DFT results

With r2SCAN + spin-orbit coupling, we obtain for CoPd2Pt9 (space group P4/mmm) a magnetocrystalline anisotropy constant of -0.31 MJ/m³ and a magnetic anisotropy energy (MAE) of -0.35 meV per magnetic atom.